1. zinc-blende AlSb, Mg on the Al site (Mg<sub>Al</sub>), net charge -1 e: DFT (r2SCAN) d(Mg–Sb) for the 4 closest Sb atoms 2.76 Å, spring constant along the Mg–Sb axis for each of the 4 nearest Sb atoms 4.1 eV/Å²